Crystal	Symmetry	System	Method	Remark	Work function φ [eV]
Ir5 Ti6(010) slab	Cmmm, orthorhombic	12.7 Å film	HSE06	-	4.4
Au8Ge	I4/mmm	(110) surface, 18.5 Å film	r²SCAN	-	4.9
Co2 Hf2 Zn1	-	film, in (010) orientation,, about 10 Å thick (on the ordered crystal's own axes), with Cu for the outermost Co	HSE06	-	4.1
Hf1 N4 Ti1 Zr2(110) slab	P4mm, tetragonal	4.5 Å film	HSE06	-	2.5
Nb3 Pd1(010) slab	Cmmm, orthorhombic	6.6 Å film	HSE06	-	4.5
Ag2 Ga1 Y8(100) slab	C2/m, monoclinic	8.4 Å film	r²SCAN	-	3.1
C1 Ga2 Mn2 Sc2(010) slab	C2/m, monoclinic	6.6 Å film	r²SCAN	-	3.7
La2Au	Pnma	(001) surface, 4.7 Å film	PBEsol	-	2.7
Te1 Ti3(111) slab	Pm3̄m, cubic	14.1 Å film	r2SCAN+SOC	-	3.8
La4SnSe3	I4/mmm	(100) surface, 6.1 Å film	r²SCAN	-	2.9
Ba2 O2 Ru1 Se2(010) slab	C2/m, monoclinic	6.0 Å film	HSE12s	-	3.2
Au2 Ni4 Si7(001) slab	C2/m, monoclinic	22.4 Å film	rMS-RPBEl	-	4.7
Ca1 Rh1 Si1(100) slab	P4/nmm, tetragonal	4.1 Å film	r²SCAN	-	3.2
Au4 Si1(001) slab	C222₁, orthorhombic	11.7 Å film	r2SCAN+SOC	-	5.0
N1 Y5(112̄0) slab	R3̄m, rhombohedral	5.2 Å film	WC	-	2.2
Cr1 Mn2 Ni1(110) slab	Fm3̄m, cubic	8.0 Å film	r²SCAN	-	4.2
Al3 Rh1 Ru2(110) slab	P4/mmm, tetragonal	6.3 Å film	r2SCAN+D3(BJ)	-	4.8
Ge1 O1 Zr3(100) slab	Cmcm, orthorhombic	7.0 Å film	r²SCAN	-	3.1
triiron silicide(0001) slab	P6₃/mmc, hexagonal	4.1 Å film	HSEsol	doubtful	4.9
ZrTiB4	P6/mmm	(11-20) surface, 7.7 Å film	HSE12s	-	4.2
Ag1 Au2 Sr1 Zn2(101̄0) slab	P3̄m1, trigonal	7.7 Å film	r2SCAN+SOC	-	4.4
vanadium monoxide(001) slab	P4/nmm, tetragonal	8.9 Å film	PBEsol+U	doubtful	3.1
As1 Rh1 Ti1(110) slab	F4̄3m, cubic	6.2 Å film	PBEsol	-	4.2
Cu1 Ge1 Si1 Ti1(100) slab	P4/nmm, tetragonal	9.0 Å film	HSE06	-	4.6